Calculated properties

Ga$_{3}$AlAs$_{2}$Sb$_{2}$ (space group No. 6), neutral antisite As on the Sb sublattice (AsSb) (next to 4 Ga), 32-atom cell, from the pure elements by SCAN+rVV10 (remark: doubtful: it includes the strain energy of another functional's geometry) => formation energy -0.45 eV
Y2Sc3 (space group I4/mmm) by PET-OMAD-S (machine-learned potential) (remark: without LO-TO splitting) => maximum zone-center phonon frequency (no LO-TO splitting) 186 1/cm
Fe$_{2}$Al (space group No. 164) by PBEsol => electronic density of states near the Fermi level (within about 0.2 eV) 0.591 states/eV per atom, average Fermi velocity 4.354 10⁵ m/s, spin polarisation near the Fermi level -14.09 %, modulus of rigidity (Hill average) 82.46 GPa, modulus of elasticity (Hill average) 213.0 GPa, second-order elastic constant C$_{11}$ 326.7 GPa
Ba4Mg3 (space group Cmmm), Al substituting for Mg, 1 in 12 by LDA => electronic density of states near the Fermi level (within about 0.4 eV) 1.192 states/eV per atom
α-Li$_{2}$IrO$_{3}$(010) surface (space group No. 12), 12.6 Å film by HISS+SOC (remark: doubtful: this k-mesh is coarse for a metal) => electron affinity χ 5.52 eV
SrB$_{2}$C$_{2}$(100) surface (space group No. 127), 13.5 Å film by r²SCAN+D3(BJ)-ATM+SOC (remark: doubtful: it includes the strain energy of another functional's geometry) => specific surface energy 2.02 J/m^2
MgCo$_{3}$Al$_{2}$, (110) slab, about 8 Å thick, with In for the outermost Al by PBEsol => nearest-neighbor distance averaged over all atoms 2.448 Å, z$_{max}$ − z$_{min}$ of the atomic positions 7.313 Å, distance from a substituent to the closest unsubstituted atom of the slab 2.539 Å
Ca$_{2}$Pd$_{6}$Sb$_{3}$(10$\bar{1}$0) surface (space group No. 189), 6.6 Å film by HSE06 => WF 3.95 eV
Sc$_{2}$Pt$_{3}$Sn(10$\bar{1}$0) surface (space group No. 164), 4.0 Å film by r2SCAN => WF 3.82 eV
Tl$_{2}$VF$_{6}$ (space group No. 225) by HSE06 => magnetic moment per atom 0.11 μB/atom
Ge$_{8}$S$_{3}$SeTe$_{4}$ (space group No. 1), neutral F in an interstitial position (F$_{i}$), 32-atom cell, from the pure elements by r2SCAN (remark: doubtful: it includes the strain energy of another functional's geometry) => formation energy -2.40 eV
LaYSiO₅ (space group Pc, monoclinic), Sb at the Si position (site 1 of 2), 1 in 4 by r2SCAN => a 9.411 Å, cell parameter along the b axis 7.208 Å, lattice parameter c 6.875 Å, average bond length at the dopant site (4 nearest neighbors) 1.960 Å, relative change in volume per atom 2.616 %
YPdAl$_{5}$ (space group No. 123), neutral H in an interstitial position (H$_{i}$), 28-atom cell by optB86b-vdW => electronic density of states near the Fermi level (within about 0.4 eV) 0.289 states/eV per atom
Hf$_{3}$Zr$_{2}$Se$_{6}$Te$_{4}$ (space group No. 156), vanadium incorporated on the Zr sublattice (site 1 of 2), 1 in 6 by HSE06+D3(BJ) (remark: doubtful: the k-mesh, or the interpolation on it, may be too coarse) => total spin moment per cell 1.461 μB
TiPd$_{6}$Bi (space group No. 123) by HSE06 => electronic density of states near the Fermi level (within about 0.4 eV) 0.385 states/eV per atom
SnGeSi$_{12}$ (space group No. 160), neutral missing Si atom (VSi) (site 8 of 12), 56-atom cell, from the pure elements by MACE-MPA-0 (machine-learned potential) => formation energy 2.51 eV
Zr$_{3}$Au$_{2}$In(101) surface (space group No. 123), 12.0 Å film by PBEsol => electronic density of states near the Fermi level (within about 0.2 eV) 1.049 states/eV per atom
SrIrNiZn (space group No. 160), neutral missing Sr atom (VSr), 32-atom cell, from the pure elements by HSE06 (remark: doubtful: it includes the strain energy of another functional's geometry) => formation energy 2.45 eV
Ca$_{2}$MgPt$_{4}$Al$_{3}$ (space group No. 115) by BEEF-vdW => electronic density of states near the Fermi level (within about 0.4 eV) 0.434 states/eV per atom
BaAg2GeS4 (space group I222), neutral Ag-on-Ba antisite, 32-atom cell, from the pure elements by PBEsol => formation energy 5.28 eV
ordered Ba$_{0.5}$Sr$_{0.5}$Au$_{2}$ (space group No. 191), neutral antisite Sr on the Ba sublattice (SrBa), 24-atom cell, from the pure elements by r2SCAN => formation energy 0.17 eV
Ti$_{2}$Se(001) surface (space group No. 12), 9.1 Å film by HSE06 (remark: doubtful: it includes the strain energy of another functional's geometry) => specific surface energy 0.70 J/m^2
AuCuGa$_{2}$O$_{4}$(11$\bar{2}$0) surface (space group No. 187), 6.0 Å film by HISS+SOC => ionization energy 5.40 eV
Fe$_{4}$Ni$_{3}$(11$\bar{2}$0) surface (space group No. 160), 6.2 Å film by PBEsol => specific surface energy 2.64 J/m^2
ordered PtGe$_{0.5}$Sn$_{0.5}$ (space group No. 59), neutral missing Pt atom (VPt), 32-atom cell by r²SCAN+SOC => electronic density of states near the Fermi level (within about 0.4 eV) 0.373 states/eV per atom
monoclinic LaTaO$_{4}$, Sc incorporated on the La sublattice (ScLa), 1 in 4 by BLYP => calculated largest eigenvalue gap in the neighborhood of the Fermi level 3.518 eV, calculated occupied-unoccupied gap 3.518 eV
Mg$_{2}$Zn$_{6}$S$_{5}$Se$_{3}$ (space group No. 156), Al incorporated on the Zn sublattice (AlZn) (site 3 of 6), 1 in 18 by HSE06 (remark: doubtful: the k-mesh, or the interpolation on it, may be too coarse) => calculated largest eigenvalue gap in the neighborhood of the Fermi level 2.315 eV
Pt3TeS5 (space group Cm), sheet, 1 layer by rVV10 (remark: doubtful) => ionization energy 5.47 eV
Ca$_{3}$Al$_{2}$Si$_{2}$ (space group No. 12), In incorporated on the Al sublattice (InAl), 1 in 10 by r2SCAN => substitutional energy 0.05 eV
LaCuO3 (space group R-3c), Hf substituting for Cu, 1 in 8 by PBEsol+DMFT => maximum long-time d-shell magnetic moment in the paramagnetic phase 0.389 μB, instantaneous d-shell moment (maximum over sites) 0.978 μB
Sr4GeS5 (space group I4), neutral S-on-Ge antisite, 40-atom cell by HSE06 => calculated largest eigenvalue gap in the neighborhood of the Fermi level 2.434 eV, calculated occupied-unoccupied gap 2.434 eV
CuCdGaS$_{3}$ (space group No. 8) by OFR2 (remark: doubtful: it includes the strain energy of another functional's geometry) => formation enthalpy -0.66 eV atom⁻¹